DFT results

DFT-PBEsol predicts that CaLu3Se4 in Cmmm, No. 65 has a heat of formation of -1.7 eV atom⁻¹. AM05 predicts that TiRuSi in Pnma, No. 62 (+1% uniaxial strain along [010]) (remark: doubtful: the average over energy may be far from the value at the Fermi level itself, and can even change the other way) has a density of states N(E) averaged over approximately E_F ± 0.4 eV of 0.568 states/eV per atom.